formula	symmetry	system	functional	remark	result	lab value
ordered Sc₀.₅In₀.₅N	P3m1	-	PBEsol	-	lowest zone-center optical phonon frequency (negative if imaginary) 121.2 cm^-1; ⟨ε∞⟩ 6.930; orientationally averaged refractive index in the long-wavelength limit 2.632	-
Na₃SbS₄	I4̄3m	+2% uniaxial strain along [111], other dimensions held	PBEsol	-	lowest zone-center optical phonon frequency (negative if imaginary) 52.83 cm^-1; ⟨ε∞⟩ 4.983; orientationally averaged refractive index in the long-wavelength limit 2.232	-
NiB	P6₃/mmc	-	PBEsol	-	lowest zone-center optical phonon frequency (negative if imaginary) 210.3 cm^-1	-
LuYO₂F₂	R3m	-	SevenNet-0 (machine-learned potential)	-	lowest zone-center optical phonon frequency (negative if imaginary) 111.3 cm^-1	-
WMoSTe₃	P3m1	-	rev-vdW-DF2	-	lowest zone-center optical phonon frequency (negative if imaginary) 26.06 cm^-1	-
ordered W₀.₂₅Mo₀.₇₅S₂	P6̄m2	-1.6% biaxial strain in the (0001) plane	rVV10	-	lowest zone-center optical phonon frequency (negative if imaginary) 18.85 cm^-1	-
AgCuCl2	R3m	-	AM05	-	lowest zone-center optical phonon frequency (negative if imaginary) 21.45 cm^-1	-
ordered Sn₀.₁₂₅Si₀.₈₇₅C	R3m	-	PBEsol	-	lowest zone-center optical phonon frequency (negative if imaginary) 76.66 cm^-1	-
GeZnO2	P3m1	-	r²SCAN	-	lowest zone-center optical phonon frequency (negative if imaginary) 60.59 cm^-1	-
CuO	P6₃mc	-	MACE-MPA-0 (machine-learned potential)	-	lowest zone-center optical phonon frequency (negative if imaginary) 58.05 cm^-1	-
Re5As4	I4/m	-	PET-OMAD-S (machine-learned potential)	-	lowest zone-center optical phonon frequency (negative if imaginary) 103.7 cm^-1	-
Ga2TeSe	R3m	-1% biaxial strain in the (0001) plane	SevenNet-0+D3(BJ) (machine-learned potential)	-	lowest zone-center optical phonon frequency (negative if imaginary) 39.51 cm^-1	-
ScPbPBr₂	P6̄m2	-	r2SCAN+rVV10	-	lowest zone-center optical phonon frequency (negative if imaginary) -61.47 cm^-1	-
ordered InSe₀.₅S₀.₅	R3m	+1.5% biaxial strain in the (0001) plane	optB88-vdW	-	lowest zone-center optical phonon frequency (negative if imaginary) 40.74 cm^-1	-
Cd₂HfSnO₆	R3	-	MACE-MPA-0 (machine-learned potential)	-	lowest zone-center optical phonon frequency (negative if imaginary) 53.19 cm^-1	-
VNi3N	Pm-3m	-	SevenNet-l3i5 (machine-learned potential)	-	lowest zone-center optical phonon frequency (negative if imaginary) -123.7 cm^-1	-
graphite (C)	P6₃/mmc	+2% biaxial strain in the (0001) plane	LDA	doubtful	lowest zone-center optical phonon frequency (negative if imaginary) 38.82 cm^-1	-
RuNiAl₂	P4/mmm	+0.8% uniaxial strain along [001]	PET-OMat-S (machine-learned potential)	-	lowest zone-center optical phonon frequency (negative if imaginary) 160.2 cm^-1	-
ordered In₀.₅Ga₀.₅Se	R3m	at 4 GPa	SevenNet-0+D3(BJ) (machine-learned potential)	-	lowest zone-center optical phonon frequency (negative if imaginary) 34.62 cm^-1	-
ordered CdSe₀.₅S₀.₅	P6₃mc	-	PBEsol	-	lowest zone-center optical phonon frequency (negative if imaginary) 27.66 cm^-1	-
ordered CdSe₀.₅Te₀.₅	P3m1	-1.5% biaxial strain in the (0001) plane	PBEsol	-	lowest zone-center optical phonon frequency (negative if imaginary) 27.90 cm^-1	-
wurtzite AlP	P63mc	+2% biaxial strain in the (0001) plane	PBEsol	-	lowest zone-center optical phonon frequency (negative if imaginary) 101.3 cm^-1; ⟨ε∞⟩ 8.463	unstrained AlP (zinc-blende, F-43m): electronic permittivity 7.5
Mg₂Pt₃Zn	R3̄m	-	PBE	-	lowest zone-center optical phonon frequency (negative if imaginary) -25.17 cm^-1	-
ordered W₀.₅Mo₀.₅O₃	-	sheet	PBEsol	-	lowest zone-center optical phonon frequency (negative if imaginary) 60.81 cm^-1	-